When L12 PdPt$_{3}$ is calculated with GGA-PBE, the polycrystalline transverse sound velocity is 1.879 km s⁻¹ and the Θ$_{D}$ (elastic) is 252.7 K.